ωB97M-V/SMD//B3LYP-D4 run on the first transition state in the aqueous oxidation of the Si-Si bond of SiH(OH)-Si on an edge of a ten-atom cage cut from silicon and capped with H, as on a (100) face (a cluster model of silicon) by H2O2 with NH3, 3 further explicit waters, etchant at 1 mol/L, its parts already together, multistep oxidation; at this point: Si-O forms finished: Si-Si Wiberg bond order (bond to the leaving group) = 0.87, intrinsic atomic orbital charge on the central Si = 0.78 e, intrinsic atomic orbital charge on the leaving Si = -0.04 e, Si-O Wiberg bond order (forming bond) = 0.17